r2SCAN meta-GGA run on orthorhombic Ba2O4Si (space group Pnma) finished: mean Bader charge on barium atoms = 1.61 e, mean Bader charge on silicon atoms = 3.28 e, mean Bader charge on oxygen atoms = -1.62 e